DFT results

CsPd5CdS2 (P4/mmm, No. 123), wavelength: 633, thickness: 10 by PBEsol, from the optical spectrum -> free-carrier plasma energy 2.75 eV